The etch reaction SrF2(s) + 2 H(Me2amd)(g) → Sr(Me2amd)2(g) + 2 HF(g) (Me2amd = N,N'-dimethylacetamidinate) of SrF2 (bulk) in Fm-3m was studied in HSE06-D3(BJ)//r²SCAN+rVV10 (remark: only r2SCAN+rVV10 has a lab check's verdict), where its overall ΔE per removed atom equals 5.31 eV.
Within HSE06-D3(BJ)//r²SCAN+rVV10, the reaction Ni* + 2 Cl* + 2 Hhfac(g) → Ni vacancy + Ni(hfac)2(g) + 2 HCl(g) at a top Ni atom (originally bonded to 5 Cl) on (10-14)-oriented NiCl2 surface (1.44 nm² surface cell) (remark: r2SCAN+rVV10 missed its lab check on which materials etch; a structure isn't fully relaxed; another spin state is close in energy) is found to have an overall ΔE per removed atom of 2.82 eV.
The reaction Al* + 3 F* + 3 Ga(NMe2)3(g) → Al vacancy + Al(NMe2)3(g) + 3 GaF(NMe2)2(g) at a top Al atom (originally bonded to 5 F) on amorphous AlF3 (1.39 nm² surface cell) was studied in rev-vdW-DF2//r²SCAN+rVV10 (remark: r2SCAN+rVV10 missed its lab check on which materials etch; one site of one small amorphous model), where its overall ΔE per removed atom equals 4.63 eV.
Within HSE06-D3(BJ)//r²SCAN+rVV10, the reaction Mg* + 2 F* + CH4(g) → Mg vacancy + MgF(CH3)(g) + HF(g) at a top Mg atom (originally bonded to 5 F) on MgF2(110) (1.58 nm² cell) (remark: r2SCAN+rVV10 missed its lab check on which materials etch) is found to have an overall ΔE per removed atom of 7.86 eV.